{"formula": "ZrRbCsF₆", "sg": "P3̄m1", "xc": "MACE-MPA-0 (machine-learned potential)", "volume [Å³ per atom]": 20.5}
{"formula": "Ru₃IrO₈", "sg": "Cmmm", "xc": "GFN1-xTB (tight binding)", "shear modulus (Hill average) [GPa]": 67.57, "Young's modulus (Hill average) [GPa]": 179.3}
{"formula": "Nb₂Zr₂HfO₁₀", "sg": "R3̄m", "case": "(0001)-plane biaxial strain: +2%", "xc": "r2SCAN+rVV10", "remark": "doubtful", "density of states within about 0.4 eV of the Fermi level [states/eV per atom]": 0.515}
{"formula": "NbOTe", "case": "isolated sheet", "xc": "r2SCAN", "density of states within about 0.2 eV of the Fermi level [states/eV per atom]": 1.016}
{"formula": "MoTa", "sg": "Cmmm", "xc": "MACE-MPA-0 (machine-learned potential)", "formation energy [eV per atom]": -0.10}
{"formula": "δ′-NbN", "sg": "P6₃/mmc", "xc": "revPBE", "density of states within about 0.2 eV of the Fermi level [states/eV per atom]": 0.198, "mean Fermi velocity [10⁵ m/s]": 4.701}
{"formula": "PtSSe", "sg": "P6̄m2", "case": "fixed MoSSe cell", "xc": "PBE+D3(BJ)", "remark": "without LO-TO splitting", "highest zone-center phonon frequency [cm⁻¹]": 303}
{"formula": "Sn2Al", "sg": "I4/mmm", "case": "-3% uniaxial strain along [110]", "xc": "PBE", "remark": "doubtful", "energy relative to the unstrained cell [meV/atom]": -2.921}
{"formula": "ordered Si₀.₂₅Ge₀.₇₅O₂", "sg": "Immm", "case": "(001)-plane biaxial strain: -1.5%", "xc": "PBE+D3(BJ)", "energy relative to the unstrained cell [meV/atom]": 8.806, "mean in-plane stress, positive in tension [GPa]": -10.48}
{"formula": "ordered Cd₀.₅Zn₀.₅SiO₃", "sg": "R3", "xc": "PBEsol", "remark": "doubtful", "hole mass (harmonic mean over directions) [m_e]": 2.190}
{"formula": "Pb2HfSnO6", "sg": "I4/m", "case": "+0.8% biaxial strain in the (100) plane", "xc": "PBEsol", "energy relative to the unstrained cell [meV/atom]": 1.433, "mean in-plane stress, positive in tension [GPa]": 2.340}
{"formula": "VMnO₄", "sg": "Cmcm", "case": "ε_[100] = +1.5%, uniaxial", "xc": "LDA", "net magnetic moment [μB per atom]": 0.34}
{"formula": "Mg₉ScLu₂", "sg": "P3̄m1", "xc": "RPBE", "lowest optical phonon at the zone centre (negative if imaginary) [cm⁻¹]": 54.64}
{"formula": "Ga4Al2PAs5", "sg": "Cm", "xc": "PBEsol", "volume [Å³ per atom]": 22.3}
{"formula": "AgSbTi₂O₆", "sg": "R3", "xc": "TPSS", "remark": "doubtful: it includes the strain energy of another functional's geometry", "formation energy [eV per atom]": -2.14}
{"formula": "FeOsLi₂N₆", "sg": "R3̄", "xc": "r2SCAN+rVV10", "net magnetic moment [μB per atom]": 0.00}
{"formula": "SrCo2O3", "sg": "Cmmm", "case": "-0.8% biaxial strain in the (010) plane", "xc": "PBE", "lattice constant a [Å]": 3.804, "lattice constant b [Å]": 11.47, "lattice constant c [Å]": 3.654, "density [g/cm³]": 5.282, "mean distance to the nearest neighbour [Å]": 1.999, "shortest distance from Co to its first shell of neighbours [Å]": 1.856}
{"formula": "ordered In₀.₅Ga₀.₂₅Al₀.₂₅P", "sg": "P3m1", "xc": "PBE", "shear modulus (Hill average) [GPa]": 37.23, "Young's modulus (Hill average) [GPa]": 94.41, "elastic constant C11 [GPa]": 119.8, "elastic constant C12 [GPa]": 44.88, "elastic constant C13 [GPa]": 33.81}
{"formula": "simple cubic Sb", "xc": "PBE", "density of states within about 0.2 eV of the Fermi level [states/eV per atom]": 0.503, "mean Fermi velocity [10⁵ m/s]": 15.58}
{"formula": "cubic BaF₂", "sg": "Fm3̄m", "xc": "WC", "lowest optical phonon at the zone centre (negative if imaginary) [cm⁻¹]": 182.6}
{"formula": "InScO₃", "sg": "R32", "case": "ε_[11̄00] = +1%, uniaxial", "xc": "PBEsol", "energy relative to the unstrained cell [meV/atom]": 0.725, "uniaxial stress, positive in tension [GPa]": 1.915}
{"formula": "MgAl2ZrO6", "sg": "P4/mmm", "xc": "PBEsol", "elastic constant C33 [GPa]": 381.2, "elastic constant C44 [GPa]": 97.77}
{"formula": "SnMgSiO₅", "sg": "Amm2", "case": "ε_[001] = +1.6%, uniaxial", "xc": "PBE", "volume [Å³ per atom]": 11.6}
{"formula": "MgGa2GeN4", "sg": "I-4", "case": "+1.5% biaxial strain in the (001) plane", "xc": "PBEsol", "lattice constant a [Å]": 4.572, "lattice constant c [Å]": 8.946, "density [g/cm³]": 5.194, "mean distance to the nearest neighbour [Å]": 1.928, "shortest distance from Ge to its first shell of neighbours [Å]": 1.888, "longest distance from Ge to its first shell of neighbours [Å]": 1.888}